Simulation summary

Calculations on diindium tritelluride (In2Te3) [Imm2, No. 44] with HSE06+D3(BJ) (remark: doubtful: it includes the strain energy of another functional's geometry) yield a heat of formation of -0.3 eV atom⁻¹. Measurements on In2Te3 (F-43m) find a formation enthalpy of -45.8 kcal/mol, or -0.397 eV/atom (298 K).